## amorphous multicomponent oxide with In, Ga and Zn cations in a mole ratio of 2:1:3, O atom (neighbours Zn at 1.87 Å (which has 3 O), Zn at 1.98 Å (4 O), Zn at 2.04 Å (4 O), Zn at 2.07 Å (5 O); 2.93 Å from the defect) at an O vacancy (charge +2; the missing O was bonded to 2 Ga and 1 Zn; nearest metals Ga at 1.4 Å, Zn at 2.2 Å, Ga at 2.5 Å, Zn at 2.7 Å and Zn at 2.8 Å), broadening = 1 eV, energy calibrated to expt. ZnO peak
LAK with a full core hole on r²SCAN geometries results
remark: not checked against measurements; a learned potential made the glass; includes a lasting rearrangement of the glass
O K-edge σ_abs at peak 1 of 3: 0.95 Mb
cross section at the 2nd of 3 maxima in the O K-edge NEXAFS: 1.06 Mb
O K-edge XANES peak cross-section (peak 3 of 3): 0.48 Mb

## low-density a-InGaZnO4 (ρ = 4.75 g/cm³), O atom (neighbours Zn at 1.90 Å (which has 3 O), In at 2.10 Å (5 O), In at 2.10 Å (6 O)), quenched structure 6, no defects, broadening of 1 eV, energy axis shifted so the ZnO peak matches experiment
r²SCAN with a full core hole results
remark: not checked against measurements; a learned potential made the glass
O K-edge σ_abs at peak 1 of 4: 1.42 Mb
cross section at the 2nd of 4 maxima in the O K-edge NEXAFS: 0.50 Mb
O K-edge XANES peak cross-section (peak 3 of 4): 0.57 Mb
cross section at the 4th of 4 maxima in the O K-edge XANES: 0.50 Mb

## amorphous InGaO_x (In/Ga = 1/1), O atom (neighbours In at 2.02 Å (which has 5 O), In at 2.08 Å (6 O), In at 2.09 Å (5 O)), quenched structure 6, no defects, broadening of 1 eV, energy axis shifted so the ZnO peak matches experiment
LAK with a full core hole on r²SCAN geometries results
remark: not checked against measurements; a learned potential made the glass
O K-edge σ_abs at peak 1 of 3: 1.14 Mb
cross section at the 2nd of 3 maxima in the O K-edge NEXAFS: 0.63 Mb
O K-edge XANES peak cross-section (peak 3 of 3): 0.81 Mb

## amorphous In-Zn oxide (In:Zn = 2:1), O atom (neighbours In at 2.11 Å (which has 6 O), In at 2.11 Å (5 O), In at 2.20 Å (6 O)), defect-free, quenched sample 4, 1 eV broadening, energy scale calibrated to ZnO's measured peak
r²SCAN with half a core hole results
remark: not checked against measurements; a learned potential made the glass
O K-edge σ_abs at peak 1 of 2: 1.44 Mb
cross section at the 2nd of 2 maxima in the O K-edge NEXAFS: 0.77 Mb

## amorphous InGaO_x (In/Ga = 2/1), O atom (neighbours Ga at 1.88 Å (which has 4 O), In at 2.09 Å (5 O), In at 2.13 Å (5 O); 2.59 Å from the defect) at an O vacancy (charge +2; the missing O was bonded to 4 In; nearest metals In at 2.1 Å, In at 2.2 Å, In at 2.4 Å, In at 2.7 Å and In at 3.2 Å), broadening = 1 eV, energy calibrated to expt. ZnO peak
LAK with a full core hole on r²SCAN geometries results
remark: not checked against measurements; a learned potential made the glass
O K-edge σ_abs at peak 1 of 5: 0.92 Mb
cross section at the 2nd of 5 maxima in the O K-edge NEXAFS: 0.65 Mb
O K-edge XANES peak cross-section (peak 3 of 5): 0.71 Mb
cross section at the 4th of 5 maxima in the O K-edge XANES: 0.60 Mb
cross section at the 5th of 5 maxima in the O K-edge XANES: 0.35 Mb

## amorphous Ga2O3, O atom (neighbours Ga at 1.82 Å (which has 5 O), Ga at 1.92 Å (5 O), Ga at 1.98 Å (5 O); 2.2 Å from the defect) at an O vacancy (charge 0; the missing O was bonded to 3 Ga; nearest metals Ga at 1.4 Å, Ga at 1.5 Å, Ga at 2.8 Å, Ga at 3.2 Å and Ga at 3.3 Å), 1 eV broadening, energy scale calibrated to ZnO's measured peak
r²SCAN with half a core hole results
remark: not checked against measurements; a learned potential made the glass
O K-edge σ_abs at peak 1 of 3: 1.48 Mb
cross section at the 2nd of 3 maxima in the O K-edge NEXAFS: 0.86 Mb
O K-edge XANES peak cross-section (peak 3 of 3): 0.91 Mb

## amorphous GaZnO_x (Ga/Zn = 2/1), O atom (neighbours Ga at 1.84 Å (which has 4 O), Ga at 1.87 Å (5 O), Zn at 2.08 Å (4 O), Zn at 2.17 Å (5 O); 2.47 Å from the defect) at an O vacancy (charge +2; the missing O was bonded to 3 Ga; nearest metals Ga at 2.4 Å, Ga at 2.5 Å, Ga at 2.6 Å, Ga at 2.8 Å and Zn at 3.0 Å), broadening = 1 eV, energy calibrated to expt. ZnO peak
r²SCAN with half a core hole results
remark: not checked against measurements; a learned potential made the glass; includes a lasting rearrangement of the glass
O K-edge σ_abs at peak 1 of 2: 1.17 Mb
cross section at the 2nd of 2 maxima in the O K-edge NEXAFS: 1.19 Mb

## amorphous InGaO_x (In/Ga = 3/1), O atom (neighbours Ga at 1.97 Å (which has 5 O), In at 2.24 Å (4 O), In at 2.24 Å (6 O), In at 2.28 Å (5 O); 2.61 Å from the defect) at an O vacancy (charge 0; the missing O was bonded to 3 In and 1 Ga; nearest metals In at 1.7 Å, In at 2.0 Å, Ga at 2.4 Å, In at 2.7 Å and In at 3.6 Å), broadening = 1 eV, energy calibrated to expt. ZnO peak
LAK with a full core hole on r²SCAN geometries results
remark: not checked against measurements; a learned potential made the glass
O K-edge σ_abs at peak 1 of 2: 1.26 Mb
cross section at the 2nd of 2 maxima in the O K-edge NEXAFS: 0.53 Mb

## amorphous GaZnO_x (Ga/Zn = 1/2), O atom (neighbours Ga at 1.83 Å (which has 5 O), Zn at 1.88 Å (4 O), Zn at 1.94 Å (4 O)), quenched structure 6, no defects, broadening of 1 eV, energy axis shifted so the ZnO peak matches experiment
r²SCAN with a full core hole results
remark: not checked against measurements; a learned potential made the glass
O K-edge σ_abs at peak 1 of 3: 0.86 Mb
cross section at the 2nd of 3 maxima in the O K-edge NEXAFS: 0.88 Mb
O K-edge XANES peak cross-section (peak 3 of 3): 0.43 Mb

## amorphous In-Ga-Zn oxide (In:Ga:Zn = 4:1:1), O atom (neighbours Zn at 1.95 Å (which has 4 O), Zn at 1.99 Å (4 O), In at 2.07 Å (5 O), In at 2.20 Å (6 O)), defect-free, quenched sample 6, 1 eV broadening, energy scale calibrated to ZnO's measured peak
r²SCAN with half a core hole results
remark: not checked against measurements; a learned potential made the glass
O K-edge σ_abs at peak 1 of 2: 1.47 Mb
cross section at the 2nd of 2 maxima in the O K-edge NEXAFS: 0.89 Mb

## amorphous multicomponent oxide with In, Ga and Zn cations in a mole ratio of 5:1:3, O atom (neighbours Ga at 2.00 Å (which has 6 O), In at 2.14 Å (6 O), In at 2.19 Å (6 O), In at 2.25 Å (5 O)), quenched structure 6, no defects, broadening of 1 eV, energy axis shifted so the ZnO peak matches experiment
r²SCAN with half a core hole results
remark: not checked against measurements; a learned potential made the glass
O K-edge σ_abs at peak 1 of 5: 1.01 Mb
cross section at the 2nd of 5 maxima in the O K-edge NEXAFS: 0.87 Mb
O K-edge XANES peak cross-section (peak 3 of 5): 0.77 Mb
cross section at the 4th of 5 maxima in the O K-edge XANES: 1.07 Mb
cross section at the 5th of 5 maxima in the O K-edge XANES: 0.39 Mb

## amorphous multicomponent oxide with In, Ga and Zn cations in a mole ratio of 1:4:1, O atom (neighbours Ga at 1.84 Å (which has 4 O), Ga at 1.88 Å (4 O), In at 2.15 Å (6 O)), quenched structure 8, no defects, broadening of 1 eV, energy axis shifted so the ZnO peak matches experiment
r²SCAN with a full core hole results
remark: not checked against measurements; a learned potential made the glass
O K-edge σ_abs at peak 1 of 2: 1.06 Mb
cross section at the 2nd of 2 maxima in the O K-edge NEXAFS: 0.93 Mb

## amorphous GaZnO_x (Ga/Zn = 5/1), O atom (neighbours Ga at 1.80 Å (which has 4 O), Ga at 1.87 Å (5 O), Ga at 2.12 Å (6 O)), quenched structure 7, no defects, broadening of 1 eV, energy axis shifted so the ZnO peak matches experiment
r²SCAN with half a core hole results
remark: not checked against measurements; a learned potential made the glass
O K-edge σ_abs at peak 1 of 3: 1.44 Mb
cross section at the 2nd of 3 maxima in the O K-edge NEXAFS: 0.96 Mb
O K-edge XANES peak cross-section (peak 3 of 3): 0.52 Mb

## amorphous InZnO_x (In/Zn = 1/5), O atom (neighbours Zn at 1.97 Å (which has 4 O), Zn at 1.98 Å (4 O), Zn at 2.00 Å (3 O), In at 2.14 Å (5 O); 3.66 Å from the defect) at an O vacancy (charge 0; the missing O was bonded to 1 In and 3 Zn; nearest metals Zn at 1.6 Å, Zn at 1.7 Å, In at 2.2 Å, Zn at 2.6 Å and Zn at 3.1 Å), broadening = 1 eV, energy calibrated to expt. ZnO peak
r²SCAN with half a core hole results
remark: not checked against measurements; a learned potential made the glass
O K-edge σ_abs at peak 1 of 4: 0.78 Mb
cross section at the 2nd of 4 maxima in the O K-edge NEXAFS: 1.03 Mb
O K-edge XANES peak cross-section (peak 3 of 4): 0.63 Mb
cross section at the 4th of 4 maxima in the O K-edge XANES: 0.66 Mb

## amorphous InGaO_x (In/Ga = 1/5), O atom (neighbours Ga at 1.78 Å (which has 4 O), Ga at 1.78 Å (4 O)), quenched structure 6, no defects, broadening of 1 eV, energy axis shifted so the ZnO peak matches experiment
r²SCAN with a full core hole results
remark: not checked against measurements; a learned potential made the glass
O K-edge σ_abs at peak 1 of 3: 0.83 Mb
cross section at the 2nd of 3 maxima in the O K-edge NEXAFS: 0.91 Mb
O K-edge XANES peak cross-section (peak 3 of 3): 0.52 Mb

## amorphous multicomponent oxide with In, Ga and Zn cations in a mole ratio of 2:3:1, O atom (neighbours Ga at 1.91 Å (which has 4 O), Ga at 2.12 Å (4 O), In at 2.15 Å (5 O), In at 2.57 Å (6 O); 2.4 Å from the defect) at an O vacancy (charge 0; the missing O was bonded to 2 In and 2 Ga; nearest metals In at 1.9 Å, Ga at 1.9 Å, Ga at 2.4 Å, In at 2.4 Å and In at 3.6 Å), broadening = 1 eV, energy calibrated to expt. ZnO peak
r²SCAN with half a core hole results
remark: not checked against measurements; a learned potential made the glass
O K-edge σ_abs at peak 1 of 3: 1.09 Mb
cross section at the 2nd of 3 maxima in the O K-edge NEXAFS: 1.05 Mb
O K-edge XANES peak cross-section (peak 3 of 3): 0.93 Mb